compound, symmetry, theory, remark, "energy of mixing ΔE_mix (reference states: LiAg and LaAg, both in space group Pm-3m) [meV/atom]"
LiLaAg2, P4/mmm, GGA-PBE, doubtful: it includes the strain energy of another functional's geometry, 111.5